Relaxed structures from a DFT study of Au on Ga's site at the Ga core of the perfect 60° dislocation in GaAs (F-43m)

They can include metastable forms and reference structures, such as a clean host or a free molecule. Learned potentials proposed many of the starting structures, and made any amorphous part.

The defect in the dipole's cell (As288AuGa287, charge +2), relaxed in r2SCAN:
576
Lattice="18.9511 -19.7375 -0.8986 22.6495 19.7375 0.508 0 0 16.0337" pbc="T T T"
As 24.857 -0.432 -0.222
Ga 27.114 0.437 -0.214
As 23.018 -3.707 0.004
Ga 18.342 -2.873 -0.012
Ga 25.329 -2.873 0.014
Ga 23.186 -6.172 0.136
As 16.097 -3.742 0.08
As 20.637 -16.861 0.216
Ga 23.02 -16.026 0.209
As 23.186 -13.561 0.239
As 25.602 -10.283 0.229
Ga 20.933 -9.449 0.222
As 20.876 -6.987 0.158
As 27.946 -6.944 0.202
Ga 16.274 -6.182 0.22
As 30.293 -3.494 0.184
Ga 16.139 -16.011 0.278
As 16.28 -13.562 0.335
Ga 25.552 -12.772 0.252
Ga 18.587 -12.731 0.27
As 18.627 -10.275 0.269
Ga 27.949 -9.457 0.269
Ga 30.284 -6.034 0.267
Ga 14.079 -9.463 0.388
As 14.014 -7.043 0.39
Ga 11.64 -3.007 0.413
As 11.133 -0.635 0.381
As 11.793 -10.265 0.518
Ga 32.776 -2.843 0.491
Ga 9.473 -6.362 0.624
As 7.159 -7.044 0.73
As 33.399 -0.401 0.742
As 40.398 -0.438 0.674
Ga 35.941 0.526 0.729
As 9.466 -3.98 0.752
Ga 5.162 -2.854 0.881
Au 30.844 0.619 0.94
As 36.46 2.925 0.855
Ga 32.128 4.034 0.986
Ga 34.46 7.071 0.964
As 5.698 -0.439 1.076
Ga 8.125 0.335 1.069
Ga 1.179 0.442 1.053
As 8.819 2.743 1.14
As 29.976 3.047 1.15
As 32.143 6.411 1.066
Ga 29.815 10.286 1.17
Ga 11.358 3.449 1.266
As 11.315 5.996 1.25
Ga 13.653 6.913 1.326
Ga 27.575 7.07 1.252
As 13.656 9.431 1.274
As 27.525 9.493 1.266
Ga 15.999 10.259 1.349
Ga 25.326 13.586 1.344
Ga 25.49 3.724 1.405
As 18.41 6.147 1.409
As 25.327 6.175 1.355
Ga 20.718 6.975 1.405
As 20.67 9.439 1.378
Ga 22.974 10.274 1.354
As 16.055 12.749 1.354
As 23.024 12.734 1.383
Ga 18.413 13.547 1.399
As 25.496 16.04 1.426
As 14.448 -0.534 1.546
As 16.26 2.833 1.463
As 23.24 2.854 1.51
Ga 18.566 3.681 1.494
As 18.602 16.016 1.464
Ga 20.977 16.858 1.471
As 28.566 -0.314 1.723
Ga 16.685 0.388 1.666
Ga 23.658 0.411 1.739
As 21.387 -0.436 1.751
As 19.522 -3.708 2.016
Ga 21.806 -2.878 1.979
As 26.602 -3.667 2.055
Ga 14.93 -2.917 2.066
Ga 28.927 -2.737 2.1
Ga 19.534 -16.02 2.227
Ga 22.041 -12.734 2.243
As 22.093 -10.268 2.229
Ga 24.424 -9.458 2.224
As 17.424 -7.002 2.226
As 24.388 -6.981 2.156
Ga 19.706 -6.164 2.154
Ga 26.716 -6.145 2.181
As 17.194 -16.881 2.27
As 19.709 -13.561 2.268
As 29.116 -10.33 2.293
Ga 17.491 -9.449 2.278
As 31.467 -6.911 2.305
Ga 15.19 -12.711 2.354
As 15.204 -10.279 2.38
Ga 12.871 -6.255 2.412
As 12.743 -3.843 2.398
Ga 10.64 -9.513 2.546
Ga 33.84 -6.144 2.455
As 33.98 -3.654 2.504
As 10.612 -7.115 2.603
Ga 36.414 -2.876 2.566
As 36.924 -0.436 2.71
Ga 39.329 0.426 2.686
Ga 6.07 -6.204 2.758
Ga 8.455 -3.088 2.796
Ga 32.692 0.838 2.773
As 6.153 -3.773 2.862
Ga 35.472 3.828 2.891
As 33.152 3.186 2.992
As 35.543 6.244 2.957
As 9.04 -0.722 3.096
As 2.255 -0.416 3.051
Ga 4.637 0.437 3.078
As 5.198 2.863 3.11
Ga 7.65 3.619 3.138
Ga 28.822 3.834 3.145
Ga 30.992 7.123 3.099
As 7.757 6.108 3.162
As 28.736 6.264 3.221
Ga 10.139 6.882 3.234
As 30.963 9.524 3.154
As 12.671 2.706 3.31
As 24.115 9.449 3.349
Ga 12.486 10.301 3.258
Ga 26.394 10.304 3.283
As 26.422 12.741 3.333
Ga 13.149 0.242 3.43
As 26.637 2.893 3.416
Ga 14.994 3.633 3.424
As 14.882 6.116 3.355
As 21.89 6.153 3.414
Ga 17.21 6.959 3.399
Ga 24.173 6.995 3.36
As 17.179 9.437 3.362
Ga 19.507 10.256 3.381
As 19.566 12.725 3.4
Ga 21.894 13.559 3.396
Ga 24.421 16.887 3.444
As 19.781 2.855 3.522
Ga 22.062 3.696 3.492
As 22.085 16.02 3.465
Ga 27.21 0.482 3.623
As 17.908 -0.44 3.717
As 24.933 -0.418 3.748
Ga 20.177 0.408 3.711
As 23.025 -3.7 4.013
Ga 18.34 -2.874 3.997
Ga 25.337 -2.865 4.01
Ga 23.19 -6.167 4.144
As 16.096 -3.744 4.089
As 20.638 -16.861 4.224
Ga 23.021 -16.025 4.217
As 23.188 -13.559 4.247
As 25.606 -10.279 4.238
Ga 20.933 -9.448 4.231
As 20.879 -6.985 4.167
As 27.954 -6.933 4.21
Ga 16.271 -6.185 4.229
As 30.312 -3.464 4.177
Ga 16.121 -16.027 4.284
As 16.276 -13.573 4.344
Ga 25.554 -12.769 4.26
Ga 18.583 -12.735 4.279
As 18.627 -10.278 4.278
Ga 27.953 -9.449 4.277
Ga 30.293 -6.011 4.276
Ga 14.072 -9.469 4.4
As 14.012 -7.048 4.4
Ga 11.639 -3.008 4.422
As 11.133 -0.635 4.39
As 11.786 -10.274 4.53
Ga 32.812 -2.764 4.489
Ga 9.472 -6.363 4.633
As 7.158 -7.044 4.739
As 40.404 -0.438 4.678
Ga 35.864 0.464 4.717
As 9.465 -3.981 4.76
As 33.403 -0.312 4.755
Ga 5.161 -2.854 4.89
As 36.453 2.876 4.863
Ga 34.445 7.061 4.986
As 5.696 -0.439 5.085
Ga 8.124 0.336 5.078
Ga 1.181 0.442 5.059
As 8.819 2.744 5.148
Ga 32.126 3.994 5.069
As 32.131 6.379 5.085
As 29.909 3.105 5.181
Ga 27.578 7.058 5.235
Ga 29.812 10.286 5.179
Ga 11.358 3.45 5.275
As 11.315 5.997 5.259
Ga 13.653 6.914 5.336
As 13.657 9.433 5.284
As 27.526 9.484 5.265
Ga 25.477 3.724 5.411
As 18.411 6.147 5.417
As 25.327 6.174 5.359
Ga 20.718 6.975 5.413
As 20.67 9.439 5.386
Ga 16 10.261 5.358
Ga 22.974 10.274 5.36
As 23.023 12.734 5.392
As 16.057 12.75 5.363
Ga 18.414 13.551 5.404
Ga 25.326 13.586 5.353
As 25.495 16.04 5.435
As 16.261 2.834 5.471
As 23.234 2.852 5.51
Ga 18.568 3.682 5.5
As 18.6 16.021 5.465
Ga 20.977 16.859 5.475
As 14.448 -0.535 5.554
As 21.402 -0.436 5.742
Ga 16.684 0.388 5.674
Ga 23.679 0.413 5.704
As 28.298 -0.372 5.768
As 19.522 -3.709 6.023
Ga 21.805 -2.879 5.985
As 26.611 -3.662 6.062
Ga 14.93 -2.918 6.074
Ga 28.959 -2.78 6.124
Ga 30.261 0.91 6.128
Ga 19.531 -16.021 6.234
As 22.094 -10.267 6.237
Ga 24.426 -9.454 6.231
As 17.423 -7.005 6.234
As 24.391 -6.978 6.165
Ga 19.705 -6.165 6.162
Ga 26.72 -6.141 6.189
As 17.193 -16.883 6.275
As 19.709 -13.562 6.276
Ga 22.04 -12.733 6.251
As 29.118 -10.326 6.301
Ga 17.488 -9.453 6.286
As 31.472 -6.9 6.312
Ga 15.184 -12.72 6.362
As 15.202 -10.286 6.388
Ga 12.87 -6.255 6.421
As 12.744 -3.843 6.407
Ga 33.843 -6.125 6.457
As 33.991 -3.633 6.501
Ga 10.638 -9.511 6.557
As 10.612 -7.113 6.612
Ga 36.425 -2.868 6.575
As 36.936 -0.432 6.697
Ga 39.325 0.423 6.685
Ga 6.069 -6.205 6.766
Ga 8.454 -3.087 6.804
As 6.152 -3.774 6.871
Ga 32.549 0.748 6.856
Ga 35.467 3.803 6.89
As 33.181 3.094 7.017
As 35.542 6.223 6.965
As 9.04 -0.722 7.105
As 2.251 -0.415 7.06
Ga 4.634 0.439 7.086
As 5.198 2.863 7.118
Ga 7.65 3.62 7.146
Ga 30.994 7.127 7.113
Ga 28.766 3.914 7.188
As 7.759 6.11 7.171
As 28.717 6.318 7.242
Ga 10.14 6.885 7.242
As 30.963 9.527 7.164
As 12.672 2.707 7.318
Ga 12.487 10.308 7.266
Ga 26.397 10.295 7.287
As 26.423 12.735 7.339
Ga 13.149 0.242 7.438
As 26.609 2.904 7.436
Ga 14.996 3.634 7.432
As 14.883 6.117 7.363
As 21.892 6.152 7.421
Ga 17.211 6.96 7.407
Ga 24.173 6.996 7.367
As 17.18 9.438 7.371
As 24.115 9.449 7.357
Ga 19.507 10.26 7.389
As 19.565 12.729 7.408
Ga 21.893 13.561 7.404
As 19.781 2.854 7.529
Ga 22.061 3.695 7.501
As 22.082 16.023 7.473
Ga 24.418 16.888 7.451
As 17.915 -0.441 7.72
Ga 20.186 0.409 7.709
Ga 27.056 0.484 7.714
As 24.834 -0.439 7.777
As 23.019 -3.709 8.02
Ga 18.34 -2.875 8.005
Ga 25.33 -2.876 8.021
As 16.097 -3.746 8.096
As 20.637 -16.861 8.231
Ga 23.019 -16.025 8.225
As 25.607 -10.277 8.246
Ga 20.931 -9.451 8.238
As 20.876 -6.989 8.175
As 27.958 -6.929 8.219
Ga 16.27 -6.186 8.237
Ga 23.186 -6.173 8.152
As 30.335 -3.45 8.202
Ga 16.121 -16.032 8.292
As 23.188 -13.559 8.255
Ga 25.554 -12.768 8.268
Ga 18.581 -12.737 8.286
As 18.625 -10.281 8.286
Ga 27.955 -9.447 8.285
Ga 30.299 -6.006 8.286
As 16.277 -13.577 8.351
Ga 14.07 -9.472 8.406
As 14.012 -7.05 8.407
Ga 11.64 -3.007 8.43
As 11.133 -0.634 8.399
As 11.786 -10.28 8.536
Ga 32.861 -2.753 8.511
Ga 9.471 -6.361 8.642
As 7.158 -7.044 8.748
As 40.395 -0.435 8.688
Ga 35.902 0.444 8.725
As 9.466 -3.98 8.769
As 33.509 -0.334 8.777
Ga 5.159 -2.853 8.898
As 36.462 2.867 8.868
Ga 32.136 3.978 9.047
Ga 34.444 7.052 8.988
As 5.694 -0.437 9.093
Ga 8.123 0.337 9.086
Ga 1.173 0.442 9.069
As 32.131 6.366 9.092
As 8.818 2.744 9.156
As 29.898 3.125 9.181
Ga 29.812 10.286 9.189
Ga 11.359 3.45 9.283
As 11.316 5.998 9.267
Ga 13.654 6.915 9.343
Ga 27.567 7.071 9.269
As 13.658 9.435 9.29
As 27.522 9.493 9.283
Ga 25.463 3.734 9.437
As 18.413 6.147 9.425
As 25.319 6.181 9.374
Ga 20.719 6.976 9.421
As 20.67 9.44 9.394
Ga 16 10.267 9.364
Ga 22.974 10.275 9.369
As 23.022 12.735 9.4
As 16.056 12.759 9.368
Ga 18.414 13.555 9.415
Ga 25.325 13.587 9.358
As 25.493 16.041 9.442
As 16.264 2.833 9.479
As 23.224 2.854 9.526
Ga 18.571 3.681 9.51
As 18.601 16.024 9.477
Ga 20.976 16.862 9.486
As 14.452 -0.534 9.56
Ga 16.69 0.388 9.679
Ga 23.634 0.415 9.742
As 21.373 -0.441 9.761
As 28.275 -0.367 9.778
As 19.52 -3.713 10.032
Ga 21.802 -2.882 9.994
As 26.604 -3.664 10.073
Ga 14.931 -2.918 10.081
Ga 28.947 -2.778 10.127
Ga 30.258 0.906 10.061
Ga 19.534 -16.021 10.243
As 22.094 -10.268 10.245
Ga 24.426 -9.456 10.239
As 17.422 -7.007 10.242
As 24.39 -6.98 10.173
Ga 19.703 -6.168 10.17
Ga 26.718 -6.144 10.198
As 17.198 -16.884 10.283
As 19.71 -13.563 10.284
Ga 22.041 -12.733 10.259
As 29.117 -10.327 10.309
Ga 17.486 -9.455 10.294
As 31.473 -6.902 10.321
Ga 15.182 -12.723 10.367
As 15.201 -10.288 10.396
Ga 12.871 -6.255 10.427
As 12.744 -3.843 10.414
Ga 33.846 -6.132 10.471
As 33.998 -3.643 10.528
Ga 10.638 -9.512 10.561
As 10.612 -7.115 10.618
Ga 36.429 -2.868 10.593
As 36.942 -0.433 10.727
Ga 39.327 0.423 10.708
Ga 6.068 -6.201 10.773
Ga 8.455 -3.086 10.812
Ga 32.544 0.732 10.799
As 6.152 -3.771 10.878
Ga 35.461 3.796 10.885
As 33.175 3.08 11.011
As 35.541 6.217 10.969
As 9.041 -0.721 11.113
As 2.247 -0.414 11.07
Ga 4.631 0.438 11.095
As 5.197 2.863 11.127
Ga 30.996 7.121 11.118
Ga 7.649 3.62 11.155
Ga 28.776 3.891 11.224
As 7.758 6.11 11.179
Ga 10.139 6.884 11.25
As 30.964 9.522 11.17
As 12.672 2.707 11.326
As 28.722 6.303 11.259
Ga 12.487 10.306 11.273
Ga 26.391 10.308 11.299
As 26.421 12.745 11.348
Ga 13.152 0.242 11.445
Ga 14.997 3.633 11.439
As 14.884 6.116 11.37
As 21.889 6.154 11.433
Ga 17.211 6.96 11.414
Ga 24.169 6.997 11.384
As 17.18 9.438 11.376
As 24.113 9.45 11.368
Ga 19.508 10.26 11.398
As 19.564 12.73 11.418
Ga 21.893 13.562 11.413
As 19.781 2.854 11.543
As 26.608 2.907 11.452
Ga 22.062 3.697 11.52
As 22.081 16.024 11.483
Ga 24.417 16.888 11.461
As 17.909 -0.441 11.734
Ga 20.177 0.408 11.73
Ga 27.055 0.491 11.737
As 24.833 -0.438 11.79
As 23.017 -3.71 12.029
Ga 18.34 -2.875 12.013
Ga 25.326 -2.875 12.034
As 16.096 -3.745 12.104
As 20.637 -16.861 12.242
Ga 23.019 -16.026 12.235
Ga 20.931 -9.451 12.246
As 20.876 -6.989 12.183
As 27.953 -6.934 12.227
Ga 16.271 -6.186 12.244
Ga 23.185 -6.174 12.161
As 30.32 -3.462 12.206
Ga 16.125 -16.03 12.296
As 23.187 -13.56 12.263
Ga 25.553 -12.77 12.277
Ga 18.582 -12.737 12.293
As 18.626 -10.28 12.294
As 25.605 -10.28 12.254
Ga 27.953 -9.451 12.294
Ga 30.294 -6.016 12.294
As 16.278 -13.575 12.357
Ga 14.071 -9.471 12.412
As 14.012 -7.049 12.415
Ga 11.641 -3.006 12.437
As 11.134 -0.633 12.405
As 11.785 -10.279 12.542
Ga 32.831 -2.772 12.523
Ga 9.473 -6.36 12.648
As 40.396 -0.436 12.705
Ga 35.868 0.455 12.735
As 7.159 -7.039 12.754
As 9.467 -3.979 12.776
As 33.442 -0.332 12.77
Ga 5.16 -2.853 12.907
As 36.463 2.87 12.868
Ga 32.138 3.968 13.039
Ga 34.442 7.054 12.989
As 5.696 -0.438 13.101
Ga 8.123 0.336 13.094
Ga 1.176 0.442 13.083
As 32.132 6.359 13.097
As 8.818 2.743 13.164
As 29.915 3.096 13.216
Ga 29.812 10.292 13.192
Ga 11.358 3.449 13.291
As 11.315 5.996 13.275
Ga 27.564 7.08 13.271
As 13.657 9.431 13.297
As 27.522 9.501 13.286
As 18.411 6.147 13.434
As 25.322 6.176 13.385
Ga 13.654 6.912 13.35
Ga 20.718 6.976 13.432
As 20.669 9.44 13.403
Ga 16.001 10.259 13.373
Ga 22.973 10.276 13.379
As 16.059 12.748 13.378
As 23.022 12.736 13.409
Ga 18.414 13.552 13.427
Ga 25.325 13.587 13.37
As 16.262 2.833 13.488
As 23.236 2.855 13.541
Ga 18.568 3.682 13.52
Ga 25.484 3.726 13.471
As 18.599 16.023 13.496
As 25.494 16.041 13.451
Ga 20.975 16.86 13.499
As 14.449 -0.534 13.571
Ga 16.686 0.389 13.691
As 21.384 -0.437 13.776
As 28.259 -0.377 13.789
Ga 23.652 0.416 13.764
As 19.521 -3.709 14.04
Ga 21.804 -2.88 14.004
As 26.6 -3.668 14.083
Ga 14.932 -2.917 14.09
Ga 28.942 -2.783 14.135
Ga 24.424 -9.458 14.248
As 24.387 -6.982 14.181
Ga 19.706 -6.165 14.178
Ga 26.715 -6.148 14.206
Ga 30.202 0.908 14.239
As 17.19 -16.88 14.294
Ga 19.532 -16.02 14.252
As 19.708 -13.562 14.292
Ga 22.04 -12.734 14.267
As 22.093 -10.269 14.254
As 29.115 -10.331 14.317
Ga 17.491 -9.45 14.301
As 17.424 -7.003 14.25
As 31.468 -6.913 14.328
Ga 15.191 -12.712 14.373
As 15.205 -10.28 14.403
Ga 12.873 -6.253 14.435
As 12.744 -3.842 14.423
Ga 33.841 -6.147 14.475
As 33.984 -3.658 14.532
Ga 10.642 -9.508 14.568
As 10.614 -7.111 14.626
Ga 36.413 -2.876 14.608
As 36.908 -0.431 14.736
Ga 39.32 0.427 14.719
Ga 6.07 -6.204 14.783
Ga 8.455 -3.088 14.821
Ga 32.603 0.782 14.813
As 6.153 -3.773 14.887
Ga 35.484 3.822 14.878
As 33.2 3.122 15.017
As 35.549 6.237 14.973
As 9.041 -0.722 15.121
As 2.254 -0.416 15.079
Ga 4.636 0.438 15.104
As 5.198 2.863 15.136
Ga 30.994 7.136 15.116
Ga 7.649 3.619 15.163
As 7.757 6.108 15.187
As 30.965 9.535 15.173
As 12.671 2.706 15.335
Ga 28.819 3.921 15.261
As 28.719 6.327 15.257
Ga 10.138 6.881 15.258
Ga 12.486 10.298 15.28
Ga 26.395 10.302 15.31
Ga 14.994 3.633 15.449
As 14.882 6.116 15.38
As 21.891 6.153 15.441
Ga 17.21 6.958 15.424
Ga 24.173 6.999 15.391
As 17.179 9.436 15.387
As 24.114 9.451 15.376
Ga 19.507 10.257 15.407
As 19.566 12.725 15.426
As 26.423 12.74 15.358
Ga 21.894 13.559 15.423
Ga 13.149 0.241 15.455
As 26.656 2.878 15.463
Ga 22.062 3.694 15.528
As 22.085 16.021 15.492
Ga 24.42 16.887 15.47
As 19.78 2.855 15.55
As 17.91 -0.439 15.743
Ga 20.18 0.41 15.74
